Computed values

Compound	Symmetry	Case	Functional	Remark	Substitution energy [eV]
beta-zirconium monosilicide	Cmcm	Ge$_\text{Si}$, 1/12 substitution	hybrid DFT (HSE06)	-	0.29
SnGe$_5$	P6$_3$mc	Bi$_\text{Ge}$ (site 4 of 5), 1/40 substitution	hybrid DFT (HSE06)	doubtful: it includes the strain energy of another functional's geometry	0.96